crystal  symmetry  method  result
AcHAt2  R3m, No. 160  r2SCAN+rVV10  conduction-band density-of-states effective mass 0.91 m_0; effective density of states for electrons at room temperature 2.2e+19 cm⁻³; CB1–CB2 separation 0.53 eV; hole effective mass 1.6 m_0; hole DOS effective mass 3.8 m_0; Nv at room temperature 1.9e+20 cm⁻³
Ca3As4  Fdd2  r2SCAN+rVV10  elastic constant C11 91.9 GPa; elastic constant C12 29.7 GPa; elastic constant C13 24.1 GPa; elastic constant C22 96.0 GPa; elastic constant C23 29.3 GPa; elastic constant C33 86.6 GPa